Calculated properties

* a-InGaZnO (In:Ga:Zn = 3:1:1), Ga atom (bonded to 4 O; to 5 O without the defect; 2.11 Å from the defect) at an O vacancy (charge +2; the missing O was bonded to 2 In and 1 Ga; nearest metals Ga at 2.1 Å, In at 2.2 Å, In at 2.3 Å, In at 3.2 Å and Zn at 3.3 Å): LAK on r2SCAN geometries (remark: such values missed their lab check; a learned potential made the glass; includes a lasting rearrangement of the glass; the sign means little, as η is near 1) ⁷¹Ga quadrupolar coupling constant C_Q 7.8 MHz
* otherwise H-passivated 3C-SiC(001)-2×1, reaction SiH4(g) → SiH3* + H* (dissociative adsorption) at the two atoms of one dimer (bare Si and bare Si), lateral cell area of 1.52 nm²: HSE06-D3(BJ)//r2SCAN+rVV10 (remark: r2SCAN+rVV10 missed its lab check on barriers) forward reaction barrier from the adsorbed state 0.13 eV, relative energy of the transition state (zero = separated reactants) -0.58 eV, barrier for the reverse reaction 2.77 eV, overall energy barrier (largest rise from any state to a later one) 0.13 eV
* hydroxyl-covered m-HfO₂(1̄11) with terminal OH at 2.3/nm², bridging OH at 2.3/nm² and H₂O at 2.3/nm², C atom (in C4H12NSi; bonded to 2 H, N and C; C-N 1.50 Å, C-C 1.53 Å) of the adsorbed product of the step O-H* + SiH2(NEt2)2 → O-SiH2(NEt2)* + HNEt2, surface coverage 0.76 nm⁻²: PBEsol ΔSCF on r2SCAN+rVV10 geometries (remark: its lab check passed, but had no case like this; the product may have lower forms) C 1s binding energy (referenced to the vacuum level of the adsorbate-free surface, calibrated to one measured line) 290.20 eV
* aqueous-phase oxidation of SiH₃-GeH₃ (a cluster representing SiGe) at the Si-Ge bond by the ClO⁻ ion, 3 additional explicit water molecules, 1 M etchant, stepwise oxidation, alternative to the lowest pathway found: DLPNO-CCSD(T)/CBS//B3LYP-D4 plus ωB97M-V/SMD solvation (remark: this method missed its lab check; the vibrations don't confirm a saddle; only the oxidant's O transfer was searched, and its Cl transfer may be much faster; ωB97M-V's barriers for Ge and SiGe are far above those from measured etch rates) free energy of activation ΔG_act (25 °C, max. rise from reactants or any prior minimum) 60.9 kJ mol⁻¹
* pristine InAs(110), N atom (in C6H18HfN3; bonded to 2 C and Hf; one of 3 alike) of the adsorbed product of the step Hf(NMe2)4 → Hf(NMe2)3* + NMe2*, surface coverage 0.64 nm⁻²: r2SCAN on r2SCAN+rVV10 geometries (remark: the product may have lower forms) N Bader charge (ground state) -1.30 e, QTAIM charge of N in the presence of the core hole, including the hole's charge -1.20 e, increase in the adsorbate's Bader electron population with the core hole (an overestimate of the charge transfer) 0.19, range (max − min) of N 1s shifts over like atoms in the initial-state approximation 0.07 eV
* a shorted capacitor of polar (Pca21) Hf0.5Zr0.5O2 (001) between Ta-ended TaC(111) electrodes, 8 cation planes thick, ordered alloy, rock-salt TaC strained to fit the film, abrupt single-domain model, polarization counted from cubic fluorite, polarized from bottom to top, with one O moved from the film's outermost layer into the electrode at the top interface, one per 79 Å², neutral cell: r2SCAN+rVV10 (remark: not checked against measurements; an electrode reconstructed; the defect may be spread over several sites) d(vacancy–nearest Zr) after relaxation 2.12 Å, d(vacancy–nearest Ta) after relaxation 2.26 Å, d(vacancy–nearest O) after relaxation 2.16 Å, d(vacancy–nearest Hf) after relaxation 1.98 Å, d(vacancy–nearest C) after relaxation 2.66 Å, optimised nearest-neighbour separation of the displaced oxygen from tantalum 2.10 Å
* interstitial H near the interface of SiO2 on the polar faces of Al0.25Ga0.75N, 1.5 Å into the amorphous SiO2 from interface 1, the metal face, (0001), of Al0.25Ga0.75N against SiO2, bonded to 1 N at charge +1, bonded to 1 Al at charge -1: HSE (remark: one site in one model; a metastable level; the H stays a proton, with its electrons on the stack's own atoms; its depth differs with its charge; this method missed its lab check; includes rebonding) vertical transition level relative to the valence band maximum of Al₀.₂₅Ga₀.₇₅N, q = 0 → +1 1.64 eV, relaxation energy after the vertical transition from charge 0 to +1 1.83 eV, mass-weighted atomic displacement on charge capture or emission, ΔQ (+1/0) 15.6 amu^½ Å
* orthorhombic Si₂N₂O (Cmc2₁, #36), sinoite, axes with c < b < a, shearing (001) in [010], with the rest of the stress tensor relaxed: r²SCAN length of the most stretched Si–N bond at 17.5% shear strain 1.780 Å, length of the most stretched Si–N bond at 21% shear strain 1.792 Å, length of the most stretched Si–N bond at 22.8% shear strain 1.798 Å, length of the most stretched Si–N bond at 23.2% shear strain 1.799 Å, length of the most stretched Si–N bond at 23.6% shear strain 1.800 Å, length of the most stretched Si–N bond at 24.1% shear strain 1.802 Å